Computed values

compound; case; theory; remark; result
low-cristobalite SiO2(101) with 4.9 single silanol groups per square nanometre; "reaction O-Sb(OEt)2* + H2S → O-Sb(OEt)(SH)* + EtOH (co-reactant's ligand exchange; following O-H* + Sb(OEt)3 → O-Sb(OEt)2* + EtOH; the grafted Sb is bonded to one O of the surface), surface cell area 1.63 nm²"; ωB97M-V//r2SCAN+rVV10 with a CCSD(T) cluster correction; r2SCAN+rVV10 missed its lab check on barriers; "activation barrier from the adsorbed state 0.57 eV; energy of the transition state above the separated reactants 0.16 eV; E_b,rev referenced to the adsorbed products 0.06 eV; energetic span δE, max(E_j − E_i) with state j after state i, desorption included 0.57 eV"
aminated monoclinic HfO2(001) (bridging NH2: 3.8 nm⁻², bridging OH: 3.8 nm⁻²); Si atom (bonded to 4 F, and to O of the surface) of intact adsorbed SiF4, coverage = 0.95/nm2; r2SCAN ΔSCF on r2SCAN+rVV10 geometries; "its lab check passed, but had no case like this; the surface is metastable, as it has a lower form"; BE(Si 2p3/2) relative to E_vac of the surface prior to adsorption (single-line experimental calibration) 108.11 eV